Computed values

ZrO2 in the polar orthorhombic Pca2_1 structure doped with Sn at 6.25% of cation sites and containing uncompensated O vacancies at 1.56% of O sites, zero stress, one Zr30Sn2O63 special quasirandom structure (SQS)
functional: r2SCAN+rVV10
mean Born charge of tin: 4.05 e
mean Born charge of zirconium: 5.38 e
mean Born charge of oxygen: -2.69 e

amorphous Si3N4 with 4.3 NH2 and 4.3 NH per nm², reaction [C2F3O2]* + MoO2Cl2 → Cl* + [C2F3O2]MoO2Cl at a full inhibitor layer of CF3COOH (bound by CF3COOH + NH2* → C2O2F3* + NH3; 3.4 per nm²), 1.16 nm² cell
functional: r2SCAN+rVV10
remark: one patch of a glass that a learned potential made; the slab has a lower form
transition-state Bader charge of the reacting Si atom: 3.07 e
transition-state Bader charge of the reacting O atom: -1.31 e
transition-state Bader charge of the reacting Mo atom: 2.53 e
transition-state Bader charge of the reacting Cl atom: -0.60 e

Si4O5N2 layer on the (001) surface of silicon, O atom (bonded to 2 Si at 1.61 to 1.62 Å with an angle of 161°; 2.6 Å from the defect's centre; 1.2 Å into the amorphous Si4O5N2 from the interface) at interstitial O (charge 0; 0.9 Å into the Si from the interface) in a stack
functional: PBEsol ΔSCF on HSE06 geometries
remark: atoms' shifts narrowly missed their lab check; one small model of the interface
O 1s binding energy shift relative to the average inside the defect-free amorphous Si4O5N2: -0.43 eV
O 1s core-level shift in the initial-state approximation, relative to the average for atoms inside the amorphous Si4O5N2 in the absence of the defect: -0.09 eV
final-state contribution to the O 1s core-level shift relative to the mean line inside defect-free amorphous Si4O5N2: -0.34 eV

formation of cyclo[C(CC)CCH(O)CHCHCH]* and H* from cyclo[C(CC)CHCH(O)CHCHCH]* on the Mo(111) facet
functional: harmonic transition-state theory on rev-vdW-DF2
remark: this method missed its lab check on barriers
log10(k1/s⁻¹), forward step, T = 200 °C: 7.0
log10(k1/s⁻¹), forward step, T = 300 °C: 8.1
log10(k1/s⁻¹), forward step, T = 400 °C: 8.8
log10 of the reverse rate constant in s⁻¹ at 300 °C, per site at unit coverages: 4.2